compound; space group; case; functional; E − E(Pc ordering) [meV atom⁻¹]
triclinic TaNbP₂; P1; Cm order; DFT-PBEsol; -0.168
triclinic TaNbSb₂; P1; Cm order; PET-OMat-S+D3(BJ) (machine-learned potential); -0.263